Calculated properties

When a Pb substitutional on P (PbP) (4-fold site) in Sr2Zn2P3 (P-1, triclinic) (1 in 12) is calculated with PBEsol+D3 (remark: doubtful), the net spin magnetic moment per cell is 0.201 μ_B and the maximum site-projected spin moment is 0.058 μ_B.
When N substituting for O (2-fold site) in In2TiO5 (Cmcm) (1 in 30) is calculated with r²SCAN+D3(BJ), the net spin magnetic moment per cell is 1 μ_B and the maximum site-projected spin moment is 0.652 μ_B.